Simulation summary

compound	case	functional	remark	result
pristine (100) surface of TiN	reaction Ru(EtCp)(NC4H4) → C11H12NRu* + H* (by C-H scission, on the surface's metal atoms; Ru(EtCp)(NC4H4) = (ethylcyclopentadienyl)(pyrrolyl)ruthenium) at a full inhibitor layer of acetic acid (bound by AcOH → C2H3O2* + ½ H2; 5.6 per nm²), 1.78 nm² cell, gas at 10 Pa	transition-state theory on rev-vdW-DF2//r²SCAN+rVV10	not checked against measurements; from a constrained structure, not a true saddle; its electronic state is in doubt; the final products' energy is unknown; with estimated vibrations	log10 of the net rate per site in s⁻¹, ignoring competing reactions (150 °C) -49.1; log10 of the net rate per site in s⁻¹, ignoring competing reactions (250 °C) -39.9; log10 of the net rate per site in s⁻¹, ignoring competing reactions (350 °C) -33.6
hydroxylated SiO2(101) in the α-cristobalite phase with 4.9 single (Q³) silanol sites per nm²	reaction O-H* + HfCl4 → O-HfCl3* + HCl at a full inhibitor layer of (dimethylamino)trimethylsilane (bound by SiMe3(NMe2) + H* → SiC3H9* + C2H7N; 2.5 per nm²), less one molecule per cell,, 1.63 nm² cell, gas at 10 Pa	transition-state theory on ωB97M-V//r²SCAN+rVV10	not checked against measurements; from a constrained structure, not a true saddle; with estimated vibrations	log10 of the net rate per site in s⁻¹, ignoring competing reactions (150 °C) 4.1; log10 of the net rate per site in s⁻¹, ignoring competing reactions (250 °C) 4.1; log10 of the net rate per site in s⁻¹, ignoring competing reactions (350 °C) 3.8
TiO2 (amorphous, 4.1 OH/nm²) with the adsorbate from O-H* + Ru(PhEt)(Et-chd) → O-Ru(PhEt)(Et-chd·H)*	reaction Ru(PhEt)(Et-chd·H)* + H2 → Ru(Et-chd·H)(H2)* + PhEt (with the co-reactant's H-H bond parted), 1.46 nm² cell, gas at 10 Pa	transition-state theory on optB88-vdW//r²SCAN+rVV10	not checked against measurements; a lower path may exist; an approximate top, which may be no true saddle; one patch of a glass that a learned potential made; the precursor's own reaction is doubtful	log10 of the net rate per site in s⁻¹, ignoring competing reactions (150 °C) -9.0; log10 of the net rate per site in s⁻¹, ignoring competing reactions (250 °C) -6.5; log10 of the net rate per site in s⁻¹, ignoring competing reactions (350 °C) -4.8; log10 of the net rate per site in s⁻¹, ignoring competing reactions (450 °C) -3.5
Si(110), with one H on each top Si atom	reaction Si-H* + Hf(MeCp)2Me(OMe) → Si-Hf(MeCp)2Me* + MeOH (Hf(MeCp)2Me(OMe) = methoxo(methyl)bis(methylcyclopentadienyl)hafnium), 1.25 nm² cell, gas at 10 Pa	transition-state theory on HSE06-D3(BJ)//r²SCAN+rVV10	r2SCAN+rVV10 missed its lab check on sticking probabilities; a lower path may exist; the saddle may be that of another motion; with estimated vibrations	log10 of the net rate per site in s⁻¹, ignoring competing reactions (150 °C) -19.4; log10 of the net rate per site in s⁻¹, ignoring competing reactions (250 °C) -16.2; log10 of the net rate per site in s⁻¹, ignoring competing reactions (350 °C) -14.0; log10 of the net rate per site in s⁻¹, ignoring competing reactions (450 °C) -12.3